DFT results

a-SiO$_2$ with a surface OH coverage of 4.1 per nm², bis(ethylcyclopentadienyl)ruthenium adsorbed on a full inhibitor layer of 2,2,6,6-tetramethyl-3,5-heptanedione (enol) (bound by Hthd + OH* → C11H19O2* + H2O; 1.4 per nm²), supercell area 1.45 nm², p$_{gas}$ = 10 Pa by transition-state theory on optB88-vdW//r2SCAN+rVV10 (remark: not checked against measurements; one patch of a glass that a learned potential made; the reference layer relaxed to a lower form; the slab has a lower form; with estimated vibrations) -> base-10 logarithm of the equilibrium fractional coverage of the intact adsorbate at 250 °C, without reactions -3.7